Calculated properties

θ-aluminum oxide, H<sub>i</sub>, charge 0, spin 1/2, about Cs symmetry, nucleus: Al with 6 O at 1.85 to 2.01 Å, 4.01 Å from the atom with the most spin, mean of 2 alike by DD-PBE0 on HSE06 geometries (remark: this charge is never the stable one) => quadrupole coupling eQVzz/h of ²⁷Al 3.08 MHz, net spin on the atom (in its Voronoi cell) 0.004 electrons
wurtzite aluminum nitride in P6<sub>3</sub>mc, O<sub>i</sub>, charge -1, spin 1/2, about Cs symmetry, nucleus: Al with 4 N at 1.84 to 1.89 Å, 3.68 Å from the atom with the most spin, mean of 2 alike by HSE06 (remark: this charge is never the stable one) => quadrupole coupling eQVzz/h of ²⁷Al -2.59 MHz, field-gradient asymmetry η 0.31, net spin on the atom (in its Voronoi cell) 0.006 electrons, net p spin on the atom (in its PAW sphere) 0.001 electrons, net d spin on the atom (in its PAW sphere) 0.002 electrons